{"compound": "MoOCl4* → MoCl4* + O* on Mo(321) precovered with 16.2 B/nm²", "system": "lateral cell area: 1.11 nm²", "method": "optB88-vdW//rev-vdW-DF2", "remark": "the same calculation in rev-vdW-DF2 missed its lab check on clean surfaces' barriers; it may split as it lands; the search may have missed a lower arrangement of the layer; the barrier may be far too high, as the top wasn't joined to the reactant; no saddle, as the path falls straight to the products", "peak energy of the proposed reaction pathway with respect to the adsorbed reactant [eV]": 0.58}
{"compound": "Rh(CH2CHCH2)(CO)2(a) → Rh(CH2CHCH2)(CO)(a) + CO(a) on Rh(111) precovered with 2.0 × 10¹⁴ CH2CHCH2/cm²", "system": "lateral cell area: 1.01 nm²", "method": "rev-vdW-DF2", "remark": "this method missed its lab check on clean surfaces' barriers; no saddle, as the path falls straight to the products; the top lies below the separated reactants or products", "peak energy of the proposed reaction pathway with respect to the adsorbed reactant [eV]": -0.09, "E_max(proposed path) − E(gas-phase reactant) [eV]": -3.30}
{"compound": "reaction Zr(CH3C(CH2)CH3)Cp2Cl* → ZrCp2Cl* + CH3C(CH2)CH3* on Al-terminated D023-ZrAl3(110)", "method": "optB88-vdW//rev-vdW-DF2", "remark": "the same calculation in rev-vdW-DF2 missed its lab check; no saddle was found on the path", "peak energy of the proposed reaction pathway with respect to the adsorbed reactant [eV]": 0.21}
{"compound": "surface reaction SiClOCH(CH3)2_ads → SiOCH(CH3)2_ads + Cl_ads on C54-type TiSi2(131) terminated by both Si and Ti atoms (axis convention a < b < c)", "method": "RPBE//rev-vdW-DF2", "remark": "no saddle, and the path may rise further", "peak energy of the proposed reaction pathway with respect to the adsorbed reactant [eV]": 0.03}
{"compound": "the reaction BH2OC(CF3)(CHC(CF3)(O))* → BHOC(CF3)(CHC(CF3)(O))* + H* on Ir(111)", "method": "optB88-vdW//rev-vdW-DF2", "remark": "the same calculation in rev-vdW-DF2 missed its lab check; a bond is so stretched that an adsorbate may be little more than its pieces; a lower, chelated state may have been missed; the path may not begin at the reactant's pose; no saddle was found on the path", "peak energy of the proposed reaction pathway with respect to the adsorbed reactant [eV]": 0.00}
{"compound": "the reaction NbBr5* → NbBr4* + Br* on Si-terminated NbSi2(10-12) precovered with 6.5 Br per nm²", "system": "1.53 nm² cell", "method": "RPBE//rev-vdW-DF2", "remark": "the surface itself rearranges; the barrier may be far too high, as the top wasn't joined to the reactant; no saddle, as the path falls straight to the products; the reactant is unbound in this method, so this means little", "peak energy of the proposed reaction pathway with respect to the adsorbed reactant [eV]": 0.71}
{"compound": "surface step Al(N(CH3)2)(EtCp)* → Al(N(CH3)2)* + EtCp* on the Al/Ru-terminated RuAl(110) surface", "method": "optB88-vdW//rev-vdW-DF2", "remark": "the same calculation in rev-vdW-DF2 missed its lab check; an adsorbate's ring lies on the surface, and has nearly left its metal; the barrier may be far too high, as the top wasn't joined to the reactant; no saddle, as the path falls straight to the products", "peak energy of the proposed reaction pathway with respect to the adsorbed reactant [eV]": 0.29}
{"compound": "reaction Cu(hfac)2* → Cu(hfac)* + hfac* on Al/Cu-terminated θ-CuAl2(101)", "system": "hfac: hexafluoroacetylacetonate", "method": "r2SCAN+rVV10//rev-vdW-DF2", "remark": "the same calculation in rev-vdW-DF2 missed its lab check; a bond is so stretched that an adsorbate may be little more than its pieces; the program warned about an electronic state; it probably has a faster way to split; no saddle was found on the path; further bonds break past the saddle", "peak energy of the proposed reaction pathway with respect to the adsorbed reactant [eV]": 0.03}